Calculated properties

We ran r2SCAN+rVV10 on ScYLaTe3 (#11) and found that its calculated E_gap is 0.00 eV.

When ZnYGe (#187) is calculated with r2SCAN meta-GGA, the Zn–Ge nearest-neighbor distance is 2.39 Å and the Y–Zn nearest-neighbor distance is 3.15 Å.